First-principles data

HSE06 ΔSCF on r2SCAN geometries gives an O atom (of a hydroxyl; neighbours Zn at 1.96 Å (which has 3 O), Zn at 2.16 Å (5 O), In at 2.22 Å (3 O); H at 0.984 Å; 0.98 Å from the defect) at interstitial H (charge -1; as a hydroxyl; nearest metals Zn at 2.3 Å, Zn at 2.6 Å, In at 2.9 Å, In at 3.0 Å and In at 3.3 Å) in InGaZnO₄ (amorphous, low density, 5.24 g/cm³) (remark: a learned potential made the glass; metals trap two of the electrons, and in HSE06 such forms are almost never as stable as charge +1; without the cell's charged background, about 0.2 eV higher per unit of positive charge) a core-electron binding energy shift ΔCEBE of O 1s from the O mean in the defect-free film of 1.57 eV.
r2SCAN+rVV10 on rescaled rev-vdW-DF2 geometries predicts that Sb substituting for one Ir atom in the first layer of the Ir(111) surface (Sb relaxes off the site) (remark: the same calculation in rev-vdW-DF2 missed its lab check on pure metals) has a formation energy of substitutional Sb at the Ir site relative to SbH₃(g) − 3/2 H₂(g) and Ir(s) of -2.56 eV and a segregation energy relative to the equivalent site 4.4 Å below the surface (negative if this site is favored) of -2.40 eV.
rev-vdW-DF2//r2SCAN+rVV10 predicts that the reaction Ta(NMe2)5 → Ta(NMe2)4* + NMe2* (Ta(NMe2)5 = pentakis(dimethylamido)tantalum) at a full inhibitor layer of acetylacetone (enol) (bound by Hacac → C5H7O2* + ½ H2; 2.7 per nm²), less one molecule per cell, on bare W(110) surface (1.48 nm² cell) (remark: not checked against measurements) has an apparent activation energy relative to the separated reactants of 0.51 eV, an activation barrier from the adsorbed state of 1.41 eV and a change in transition-state energy on inhibition, inhibited minus uninhibited, most favourable site on each surface of 2.55 eV.
r2SCAN with semicore states gives a Ga atom (bonded to 5 O at 1.87 to 2.03 Å) in amorphous 1:3:2 indium-gallium-zinc oxide (defect-free, quenched sample 1) (remark: such values missed their lab check; a learned potential made the glass) a ⁷¹Ga QCC (C_Q) of -11.8 MHz.
DFT-PBEsol gives vacancies created by randomly removing Ni atoms in NiSi₂ in Fm3̄m (5.8 per 100 lattice sites, or 17% of the Ni sites) a density ρ of 4.56 g/cm^3 and a relative volume difference from the pristine crystal with the same number of sites (uncertain by 0.5 percentage points or more) of -2.8 %.
r2SCAN+rVV10 gives the reaction H(surface) + 1/2 Cl2(g) → Cl(surface) + 1/2 H2(g) on H-capped Si(100)-(2×1) dimer surface, one H per dimer atom, after Cl substitution of 5.1 H per square nanometre (1.18 nm² cell) (remark: this method missed its lab check on metals) a cumulative average reaction energy up to this coverage, starting from zero of -1.78 eV.
CCSD(T) with measured sublimation enthalpies gives the reaction Mo(N(CH3)2)4(g) + 2 NH3(g) → Mo(s) + 2 CH3NCH2(g) + 4 CH3NH2(g) a heat of reaction at 298 K (ΔH) of 0.34 eV.
PBEsol on HSE06 geometries gives the hydrogen-aluminum pair (Hᵢ–Al_Hf) in monoclinic HfO₂ in P2₁/c (charge -1, spin 1/2, about C1 symmetry, nucleus: O with 4 Hf at 2.12 to 2.28 Å, 2.16 Å from the atom with the most spin) (remark: this charge is never the stable one; the sign means little, as η is near 1) a nuclear quadrupole coupling constant of ¹⁷O of -0.45 MHz.